Simulation summary

Within LDA, TaNb2Mn3Co3Ga3 in Imm2 is found to have a density of states within about 0.4 eV of the Fermi energy of 0.612 states/eV per atom. Within SG4, Y2PdPtAu2Ag2 in C222 is found to have a density of states within about 0.4 eV of the Fermi energy of 0.378 states/eV per atom and a mixing energy relative to YPdAuAg and YPtAuAg in the I-4m2 structure of -1.205 meV atom⁻¹. Within r2SCAN, Y3LuZr2P6 in Amm2 is found to have a density of states within about 0.4 eV of the Fermi energy of 0.262 states/eV per atom, an ω_max(Γ) of the simulation cell of 335.7 cm⁻¹ and a mixing energy relative to Y2ZrP3 and Lu2ZrP3 in the I4/mmm structure of 3.546 meV atom⁻¹. CoPtAl2 in P2_1 was studied in HSE06, where its density of states within about 0.4 eV of the Fermi energy equals 0.185 states/eV per atom, its DOS spin polarization near E_F equals -29.95 %, its maximum site-projected spin moment equals 1.530 Bohr magnetons and its mixing energy relative to PtAl and CoAl in the P213 structure equals -150.1 meV atom⁻¹.